GGA-PBEsol gives Cd<sub>2</sub>GeTe<sub>4</sub> (I-42m) an average volume per atom of 33.5 Å³ per atom.
SCAN+rVV10 predicts that RuIn<sub>2</sub> (P4/mmm) has a formation energy per atom of -0.14 eV per atom.
r²SCAN gives Co<sub>2</sub>TiSi<sub>2</sub> (I4/mmm) a bulk modulus of 196 GPa.
N12 predicts that CuCrTe2 (Cm) (remark: not the ground state) has a density of electronic states g(E) within roughly 0.4 eV on either side of the Fermi level of 0.367 states/eV per atom and a maximum site-projected spin moment of 2.855 μ_B.
TPSS predicts that CrNbCN (P4/mmm) (+2.4% (001) biaxial strain) has a computed band-gap energy of 0.00 eV.
r²SCAN gives Ba<sub>5</sub>P<sub>2</sub>OSe (P4/mmm) a C13 of 21.14 GPa, a C33 of 77.72 GPa, a C44 of 19.59 GPa, a Poisson's ratio (Hill) of 0.260, a v<sub>L</sub> (polycrystal) of 3.961 km s⁻¹ and a v<sub>t</sub> (polycrystal) of 2.258 km s⁻¹.
r2SCANh+SOC predicts that KNbS<sub>2</sub> (P-6m2) has a computed band-gap energy of 1.41 eV.
r²SCAN predicts that HfNiSi<sub>2</sub> (Cmcm) has a calculated density of 8.550 g cm⁻³, an average nearest-neighbor distance of 2.343 Å, a lattice parameter a of 3.634 Å, a b of 16.57 Å, a lattice parameter c of 3.785 Å and a mean distance between the hafnium site and the 14 closest atoms of 2.944 Å.
HSE predicts that Cs2KAg3O6 (C2/m) (on the lattice of KRb2Ag3O6) has a computed E<sub>g</sub> (direct) of 2.466 eV.
HSE predicts that Ti<sub>4</sub>AgAl<sub>5</sub> (P4/mmm) (+2.4% [001] uniaxial strain, lateral dimensions fixed) has a computed band-gap energy of 0.00 eV.
r2SCAN+D3(BJ) gives HfSn<sub>4</sub>Se<sub>10</sub> (P-3m1) (uniaxial strain ∥ [1-100]: -1.5%) an average volume per atom of 25.9 Å³ per atom.
HSE06+D3(BJ) gives C6H12O2 (P-1) a computed E<sub>g</sub> (direct) of 7.287 eV.